Simulation summary

* ordered KPt₂Ga₀.₅Al₀.₅ (space group I4̄, No. 82): r²SCAN average volume per atom 21.6 Å³/atom
* LaNbS₆Sc₂ (space group R3̄m, No. 166): r²SCAN+rVV10 average volume per atom 21.4 Å³/atom
* Li₂Ni₃O₅ (space group C2/m, No. 12): r²SCAN+U average volume per atom 8.5 Å³/atom
* Be₁₇Ru₂ (space group P6̄m2, No. 187): r²SCAN average volume per atom 8.6 Å³/atom